First-principles data

[DFT-r2SCAN] CeCo4B4-type YRh₄B₄: net spin moment = 0.0 Bohr magnetons per atom
[DFT-r2SCAN] thallium mercury palladium fluoride Tl₂HgPdF₆ (space group Fm3̄m): net spin moment = 0.0 Bohr magnetons per atom
[DFT-r2SCAN] Mn₃Pt₂Sn₂ intermetallic (space group I4̄2d): net spin moment = 1.9 Bohr magnetons per atom
[r²SCAN+rVV10] BaMnSn intermetallic (space group P4/nmm): net spin moment = 0.0 Bohr magnetons per atom
[DFT-r2SCAN] IrSbSe (space group Pca21): net spin moment = 0.0 Bohr magnetons per atom
[DFT-r2SCAN] iridium vanadium oxide IrVO₄ (space group Pnc2): net spin moment = 0.0 Bohr magnetons per atom
[r²SCAN+rVV10] PbTa₂O₅F₂ (space group Fmm2): net spin moment = 0.0 Bohr magnetons per atom
[DFT-r2SCAN] pseudobrookite-type CoTi₂O₅: net spin moment = 0.0 Bohr magnetons per atom
[DFT-PBEsol] strontium copper oxide Sr₂Cu₂O₅ (space group Ima2): net spin moment = 0.0 Bohr magnetons per atom
[DFT-r2SCAN] strontium technetium germanide SrTcGe (space group P4/nmm) (remark: the magnetic order is undecided): net spin moment = 0.0 Bohr magnetons per atom
[DFT-PBE] copper vanadium oxide CuVO₃ (space group C2/c): net spin moment = 0.0 Bohr magnetons per atom
[r²SCAN+rVV10] Ba₃Mn₉Sb₂As₆ (space group Imm2): net spin moment = 0.2 Bohr magnetons per atom
[r²SCANh] PbCuO2Br (space group Cmcm): net spin moment = 0.0 Bohr magnetons per atom
[r²SCAN+rVV10] lithium iron telluride Li₂FeTe₂ (space group Ibam): net spin moment = 0.0 Bohr magnetons per atom
[DFT-r2SCAN] thallium magnesium fluoride Tl₃Mg₂F₇ (space group Cmmm): net spin moment = 0.0 Bohr magnetons per atom
[DFT-r2SCAN] sodium lithium yttrium oxide NaLiY₂O₄ (space group Pmma): net spin moment = 0.0 Bohr magnetons per atom